First-principles data

Calculations on the reaction O-Ta(NtBu)(NEtMe)2* + H2O → O-Ta(NtBu)(NEtMe)(OH)* + HNEtMe (co-reactant's ligand exchange; following O-H* + Ta(NtBu)(NEtMe)3 → O-Ta(NtBu)(NEtMe)2* + HNEtMe; the grafted Ta is bonded to one O of the surface) on low-cristobalite SiO₂(101) carrying 4.9 single (Q³) SiOH groups per 100 Å² (1.63 nm² supercell) with r2SCAN+rVV10 (remark: not checked against measurements; the reference surface relaxed to a lower form) yield an initial-state adsorption energy ΔE_ads (negative if energetically favourable) of -0.74 eV, a reaction energy after byproduct desorption, relative to the separated reactants of 0.22 eV, a final-state energy with the by-product desorbed, referenced to the isolated reactants (best site found) of -0.52 eV, a net energy change for adsorption plus surface reaction, starting from separated reactants and excluding product desorption of -0.79 eV and a desorption energy E_des of the gaseous product of 1.01 eV.

With HSE06-D3(BJ)//r2SCAN+rVV10 with a CCSD(T) cluster correction, we obtain for the reaction CH3(g) + H* → CH4(g) (abstraction by a radical) at a surface Ge atom next to Si on (2×1) phase of H-capped Si(001) (2.36 nm² supercell) (remark: not checked against measurements) an initial-state adsorption energy ΔE_ads (negative if energetically favourable) of -0.14 eV, a reaction energy after byproduct desorption, relative to the separated reactants of -1.49 eV, a net energy change for adsorption plus surface reaction, starting from separated reactants and excluding product desorption of -1.64 eV and a desorption energy E_des of the gaseous product of 0.15 eV.

With HSE06-D3(BJ)//r2SCAN+rVV10, we obtain for the reaction Ge-H* + WF6 → Ge-WF5* + HF (ligand exchange on a hydrogen-ended surface) on Ge(111):H with one H bonded to each outermost Ge (1.25 nm² surface cell) (remark: not checked against measurements; its electronic state is in doubt) a binding energy before reaction (negative if bound) of -0.30 eV.

With rev-vdW-DF2//r2SCAN+rVV10, we obtain for the reaction O-H* + CoCp2 → O-Co(C5H5)* + CpH (first ligand exchange) on hydroxylated m-HfO₂(1̄11) (2.3 terminal OH nm⁻², 2.3 bridging OH nm⁻²) (1.31 nm² surface cell) (remark: not checked against measurements) a binding energy before reaction (negative if bound) of -0.82 eV, a best-site reaction energy including product desorption, from separated reactants to separated products (best of the sites found) of 0.11 eV and an E_rxn with the gaseous product still adsorbed, relative to the separated reactants of 0.10 eV.

With HSE06-D3(BJ)//r2SCAN+rVV10, we obtain for the reaction Ge2H6(g) → GeH3* + GeH3* (dissociative adsorption) at two top atoms that face each other across a trough (bare Si and bare Si) on otherwise hydrogen-terminated Si(110) surface (1.25 nm² surface cell) (remark: not checked against measurements) a binding energy before reaction (negative if bound) of -0.53 eV and a reaction energy from separated reactants to product of -2.61 eV.

With r2SCAN+rVV10, we obtain for the reaction H2O(g) + CH3* → OH* + CH4(g) (exchange with a surface group; the molecule's H atom bonds to the surface group's C atom, and the rest of the molecule stays on the surface) at a surface In atom on H/InN(0001), with the reaction site excluded from the H coverage (75% H coverage of the top-layer atoms, H bonded to a neighbouring In, lateral cell area 1.30 nm²) (remark: not checked against measurements) a binding energy before reaction (negative if bound) of -1.14 eV, a net reaction energy including product desorption, from separated reactants to separated products of -1.00 eV, an E_rxn with the gaseous product still adsorbed, relative to the separated reactants of -0.97 eV and an E_des of the gaseous product of -0.03 eV.

With r2SCAN+rVV10, we obtain for the etch step *AlCl2 + HCl(g) → *AlCl2-Cl + H (on 1 O) (HCl splitting its H-Cl bond; once the site has reacted with 2 HCl) on bare amorphous Al2O3 (at a site with one Al that starts bonded to O at 1.84, O at 1.87, O at 1.90, Cl at 2.12 and Cl at 2.39 Å, 1.11 nm² cell) (remark: not checked against measurements; one patch of a glass that a learned potential made) a binding energy of the reactant to the surface (negative if bound) of -0.78 eV and a product energy relative to the separated reactants of -0.81 eV.

With RPBE//r2SCAN+rVV10, we obtain for the reaction Sb(CH3)3(g) → Sb(CH3)2* + CH3* (dissociative adsorption; Sb(CH3)2 goes to the As atom and CH3 to the Ga atom) at a threefold atom at the trench's edge and the dimer atom that it bears (bare Ga and bare As) on clean (001) surface of GaAs in the β2(2×4) structure (2.55 nm² surface cell) (remark: not checked against measurements) a binding energy before reaction (negative if bound) of -0.21 eV and a reaction energy from separated reactants to product of -0.29 eV.

With r2SCAN+rVV10, we obtain for the reaction B(CH3)3(g) → B(CH3)2* + CH3* (dissociative adsorption) at the two atoms of one dimer (bare Si and bare Si) on 3C-SiC(001) (2×1), H-covered apart from the site (1.52 nm² surface cell) (remark: not checked against measurements) a binding energy before reaction (negative if bound) of -0.55 eV and a reaction energy from separated reactants to product of -2.72 eV.

Calculations on the reaction GeH4(g) → GeH3* + H* (dissociative adsorption; GeH3 goes to the N atom and H to the Al atom) at two bonded surface atoms (bare Al and bare N) on clean AlN(11-20) (1.07 nm² cell) with HSE06-D3(BJ)//r2SCAN+rVV10 (remark: not checked against measurements) yield an initial-state adsorption energy ΔE_ads (negative if energetically favourable) of -0.74 eV, a reaction energy ΔE (separated reactants → product) of -1.36 eV and an energy of reaction from the separated reactants to the product, minimized over the sites tried of -1.81 eV.

With r2SCAN+rVV10, we obtain for the reaction N-H* + SiMe2(OMe)2 → N-SiMe2(OMe)* + MeOH (first ligand exchange) on (0001) face of β-Si₃N₄ bearing 6.0 NH₂ and 6.0 NH per 100 Å² (1.50 nm² supercell) (remark: not checked against measurements) an initial-state adsorption energy ΔE_ads (negative if energetically favourable) of -0.58 eV, a reaction energy after byproduct desorption, relative to the separated reactants of 0.11 eV, a net energy change for adsorption plus surface reaction, starting from separated reactants and excluding product desorption of -0.35 eV and a desorption energy E_des of the gaseous product of 0.46 eV.

Calculations on the ligand transfer F* + AlCl2(CH3) → Cl* + AlFCl(CH3), which hands Cl to a top La atom (originally bonded to 9 F) on LaF₃(0001) surface (1.33 nm² surface cell) with HSE06-D3(BJ)//r2SCAN+rVV10 (remark: not checked against measurements) yield an initial-state adsorption energy E_ads (negative values indicate binding) of -2.32 eV.

With RPBE//r2SCAN+rVV10, we obtain for the reaction OH* + MeOH → OMe* + H2O (surface group's replacement) on OH-covered wurtzite ZnO(0001) with 5.6 bridging OH groups per nm² (1.08 nm² surface cell) (remark: not checked against measurements; the polar slab has an unscreened field) a binding energy before reaction (negative if bound) of -0.25 eV and a best-site reaction energy including product desorption, from separated reactants to separated products (best of the sites found) of 0.05 eV.